DFT results

DFT (r2SCAN) predicts that SiO2 (P6222) (remark: doubtful: it includes the strain energy of another functional's geometry) has a relative energy vs. the P3221 polymorph of 13.82 meV/atom.

DFT (r2SCAN) predicts that β-quartz GeO2 (P6222) (remark: doubtful: it includes the strain energy of another functional's geometry) has a relative energy vs. the P3221 polymorph of 84.19 meV/atom.